Calculated properties

C₂₆H₈F₄N₄S₂ (space group P2₁/c), P = 1.5 GPa by LDA (remark: doubtful: the gap is so narrow that the bands may be inverted) => effective mass of electrons 1.77 m_e
PbSiTeO₆ (space group P-6c2) by r²SCAN => elastic stiffness coefficient c13 63.84 GPa, elastic stiffness coefficient c33 151.5 GPa, elastic stiffness coefficient c44 36.40 GPa, νH 0.310, longitudinal sound velocity vl (polycrystalline) 5.562 km s⁻¹, vt (polycrystal) 2.919 km s⁻¹
NiSeS (space group P2₁3) by r²SCAN => density of states within about 0.4 eV of the Fermi energy 0.682 states/eV per atom
Ni₂Au₃CuSn₆ (space group P-31m), (0001) biaxial strain, ε = -0.5% by GGA-PBEsol => strain energy per atom 0.537 meV per atom, mean biaxial stress (tension positive) -0.767 GPa